First-principles data

DFT (r2SCAN) gives rhombohedral calcium zirconate (R$\bar{3}$, no. 148) a total magnetic moment per atom of 0.0 Bohr magnetons per atom.
DFT (r2SCAN) predicts that orthorhombic GaCu$_4$Y (Cmmm, no. 65) has a total magnetic moment per atom of 0.0 Bohr magnetons per atom.
DFT (r2SCAN) predicts that cubic WV (Pm$\bar{3}$m, no. 221) has a total magnetic moment per atom of 0.0 Bohr magnetons per atom.
DFT (PBEsol) predicts that hexagonal NiZr$_3$Y$_3$Sb$_2$ (P$\bar{6}$2m, no. 189) has a total magnetic moment per atom of 0.0 Bohr magnetons per atom.
DFT (r2SCAN) gives hexagonal Rh$_6$YGe$_4$ (P$\bar{6}$m2, no. 187) a total magnetic moment per atom of 0.0 Bohr magnetons per atom.
DFT (r2SCAN) gives orthorhombic W$_2$Ti$_3$B$_4$ (Immm, no. 71) a total magnetic moment per atom of 0.0 Bohr magnetons per atom.
DFT (r2SCAN) predicts that trigonal Al$_3$CuNi (P$\bar{3}$m1, no. 164) has a total magnetic moment per atom of 0.0 Bohr magnetons per atom.
DFT (r2SCAN) predicts that tetragonal aluminum antimonate (I4$_1$md, no. 109) has a total magnetic moment per atom of 0.0 Bohr magnetons per atom.
r2SCAN+rVV10 gives Ba2CdSiF2 (P63/mmc) a total magnetic moment per atom of 0.0 Bohr magnetons per atom.
DFT (r2SCAN) gives hexagonal PtHf$_6$Sb$_2$ (P$\bar{6}$2m, no. 189) a total magnetic moment per atom of 0.0 Bohr magnetons per atom.
DFT (r2SCAN) gives hexagonal Al$_3$IrNi$_2$Y$_3$ (P$\bar{6}$2m, no. 189) a total magnetic moment per atom of 0.0 Bohr magnetons per atom.
r2SCAN+rVV10 gives hexagonal Ta$_3$CN$_2$ (P$\bar{6}$2m, no. 189) a total magnetic moment per atom of 0.0 Bohr magnetons per atom.